Simulation summary

[r2SCAN+U+rVV10] Zn(NO3)2 (I-42d, tetragonal): volume = 13.8 A^3/atom
[r2SCAN] CsIr3O6 (P63/m, hexagonal): bulk elastic modulus = 60 GPa
[r2SCAN] Ba5Lu2Hf2O11F2 (I4/mmm, tetragonal), (001) face: γ_surf = 0.35 J/m2
[r2SCAN] Cs3NaW2S8 (P-3m1, trigonal): crystal density = 3.81 g/cm^3, energy relative to competing phases = 7 meV atom⁻¹, E_coh = 4.21 eV per atom
[OFR2] Ti2BiAs (P63/mmc, hexagonal): calculated bandgap energy = 0.00 eV
[r2SCAN+D4] Bi2O2Te (I4/mmm, tetragonal), (001) face (remark: may be polar): γ_surf = 1.13 J/m2
[RPBE] Ir36Zn36B (P3m1), (10-10) surface, slab: large: RPBE adsorption energy of Cl = -0.72 eV, RPBE-calculated adsorption energy E_ads for OH = 0.31 eV, ΔE(*Cl) − ΔE(*OH) (GGA-RPBE) = -1.04 eV
[r2SCAN+rVV10] Sc5Se6S2 (R-3m, rhombohedral): formation enthalpy = -1.86 eV per atom
[RPBE] Y2Mg2NiCuBi4 (R3m), (01-18) surface (remark: relaxed again to a volume 12% larger than its try's): RPBE adsorption energy of H = -0.18 eV
[r2SCAN] LiBaAs (P63/mmc): volume = 27.4 A^3/atom
[HSE06, as a correction to r2SCAN+rVV10] KCuSe (P63/mmc), (11-24) surface (remark: about 0.4 eV less on a face of like energy): HSE06 ionization potential = 3.57 eV, E_vac − E_CBM (HSE06, most stable face) = 2.15 eV
[r2SCAN+rVV10] chalcopyrite BeGeAs2: crystal density = 4.90 g/cm^3, energy relative to competing phases = -66 meV atom⁻¹, E_coh = 3.76 eV per atom
[r2SCAN] LuHfO3Br (P21/c, monoclinic): magnetic moment per atom = 0.00 μB/atom
[r2SCAN] Mg5Sc2O8 (Immm, orthorhombic), (001) face: γ_surf = 0.96 J/m2
[r2SCAN] NaCaSbO4 (P4122): crystal density = 4.11 g/cm^3, energy relative to competing phases = 32 meV atom⁻¹, E_coh = 4.66 eV per atom
[r2SCAN] Pd2SiSb (P21/m): magnetic moment per atom = 0.00 μB/atom
[r2SCAN] CaPrGe3 (Cmcm, orthorhombic), (010) face: γ_surf = 0.51 J/m2
[r2SCAN+rVV10] Rb2HgBe15NiHf16Te16 (P1, triclinic): shear modulus = 26 GPa, E = 63 GPa
[r2SCAN] WC-type ZrSe (P-6m2, hexagonal): shear modulus = 77 GPa, E = 193 GPa
[r2SCAN] TaOsIr (Pnma, orthorhombic): formation enthalpy = -0.31 eV per atom
[r2SCAN] FeCo3Ga4 (Im-3m, cubic): magnetic moment per atom = 0.13 μB/atom
[r2SCAN] TlAuSe (Cmcm): formation enthalpy = -0.30 eV per atom
[r2SCAN] Ru2TaSn (I4/mmm, tetragonal): magnetic moment per atom = 0.00 μB/atom
[r2SCAN+D4] W12Po2Se11S11 (Cm, monoclinic): crystal density = 8.74 g/cm^3, energy relative to competing phases = 43 meV atom⁻¹